Calculated properties

| formula | symmetry | theory | remark | net magnetic moment μ [μ_B/atom] |
|---|---|---|---|---|
| BiPoF | P-3m1, No. 164 | r2SCAN+rVV10 | - | 0.00 |
| PaPS | P4/nmm, No. 129 | r2SCAN+rVV10 | the magnetic order is undecided | 0.22 |
| CeMg8Zn | C2/m | r²SCAN | the magnetic order is undecided | 0.10 |
| BaLa2PdO5 | P4/mbm, No. 127 | r2SCAN+rVV10 | - | 0.00 |
| HF | Cmc2_1, No. 36 | r²SCAN | - | 0.00 |
| RuReO4 | P2/c, No. 13 | GGA-PBEsol | - | 0.00 |
| ScFe2Co3 | R3m, No. 160 | r²SCAN | - | 1.64 |
| RbY2F7 | Cmmm | HSE | - | 0.00 |